{"formula": "amorphous InGaZnO4 of low density (5.24 g/cm³)", "case": "O atom (neighbours Ga at 1.81 Å (which has 4 O), Ga at 1.87 Å (4 O), In at 2.23 Å (6 O)), defect-free, quenched sample 3, 1 eV broadening, energy scale calibrated to ZnO's measured peak", "xc": "r2SCAN with half a core hole", "remark": "not checked against measurements; a learned potential made the glass", "absolute height of the 1st of 2 peaks in the oxygen K-edge absorption spectrum [Mb]": 1.35, "peak absorption cross section at the oxygen K edge (2nd peak out of 2) [Mb]": 0.43}